{"formula": "Co3Pt2Al", "case": "film, in (110) orientation,, about 8 Å thick ({110} on the underlying tetragonal axes), with Mn for the outermost Al", "xc": "hybrid DFT (HSE06)", "spin polarisation near the Fermi level [%]": -24.83, "largest spin moment on one atom [μB]": 4.048}
{"formula": "Cr8N", "sg": "P42/mnm, no. 136", "case": "neutral N antisite on the Cr site (8-fold site), 36-atom cell", "xc": "DFT (r2SCAN)", "remark": "doubtful", "spin polarisation near the Fermi level [%]": -2.15, "net spin moment of the cell [μB]": 3.361, "largest spin moment on one atom [μB]": 2.115}
{"formula": "GdH3", "sg": "P-3c1", "case": "neutral Gd vacancy, 24-atom cell", "xc": "DFT (r2SCAN)", "remark": "doubtful", "spin polarisation near the Fermi level [%]": 21.31}
{"formula": "Ba2CuO3", "sg": "Immm", "case": "Ti substituting for Ba, 1 in 10", "xc": "DFT-PBEsol", "spin polarisation near the Fermi level [%]": -15.68}
{"formula": "Ni2Cu4Al", "sg": "R3m, no. 160", "case": "(11-20) face, 3.8 Å film", "xc": "DFT-PBEsol", "remark": "doubtful", "spin polarisation near the Fermi level [%]": -35.92}
{"formula": "BaCaCuBiO5", "sg": "P4mm", "xc": "hybrid DFT (HSE06)", "spin polarisation near the Fermi level [%]": -35.17, "largest spin moment on one atom [μB]": 0.725}
{"formula": "Hf2VS4Te2", "sg": "C2/m", "case": "sheet, 2 layers", "xc": "r²SCAN+D3(BJ)", "spin polarisation near the Fermi level [%]": 66.23, "largest spin moment on one atom [μB]": 1.571}
{"formula": "PdNi4Cu3", "sg": "P2/c, no. 13", "xc": "WC", "remark": "doubtful: the average over energy may be far from the value at the Fermi level itself, and can even change the other way", "spin polarisation near the Fermi level [%]": -42.90}